Simulation summary

According to r2SCAN+rVV10, MoAl<sub>4</sub> [Cm] has a calculated density of 4.30 g/cc, an energy relative to competing phases of 47 meV per atom, a cohesive energy of 4.44 eV atom⁻¹ and a total DOS at the Fermi energy of 0.37 per eV per atom. Measurements on MoAl4 (Cm) find a density of 4.287 g/cm³ (X-ray). At the r²SCAN level, CdVO<sub>3</sub>Cl [Pnma] shows a calculated density of 4.14 g/cc, an energy relative to competing phases of 4 meV per atom and a cohesive energy of 4.66 eV atom⁻¹. At the r²SCAN level, strontium zirconate [P4mm] shows a calculated density of 5.27 g/cc and an energy relative to competing phases of 39 meV per atom. When SrZrO3 (Pnma) is measured, the density is 5.52 g/cm³ (theoretical (X-ray) density, alternative report). According to r²SCAN, Li<sub>8</sub>B<sub>18</sub>O [P-3m1] has a calculated density of 1.81 g/cc, an energy relative to competing phases of 30 meV per atom and a cohesive energy of 5.14 eV atom⁻¹. According to r2SCAN+rVV10, tetragonal lithium metaborate has a calculated density of 2.92 g/cc, an energy relative to competing phases of -42 meV per atom and a cohesive energy of 6.01 eV atom⁻¹. Experimentally, LiBO2 (P21/c) has a density of 2.18 g/cm³. At the r²SCAN level, fresnoite-type Sr<sub>2</sub>TiGe<sub>2</sub>O<sub>8</sub> shows a calculated density of 4.28 g/cc and a cohesive energy of 5.63 eV atom⁻¹. According to r2SCAN+rVV10, Ag<sub>4</sub>BrF<sub>2</sub> [P4/mmm] has a calculated density of 7.41 g/cc, an energy relative to competing phases of 201 meV per atom, a cohesive energy of 2.90 eV atom⁻¹ and a total DOS at the Fermi energy of 0.23 per eV per atom. According to GGA-PBEsol, lanthanum disilicide [P6/mmm] has a calculated density of 5.15 g/cc and a total DOS at the Fermi energy of 0.79 per eV per atom. As measured, LaSi2 (I41/amd) has a density of 5.1 g/cm³.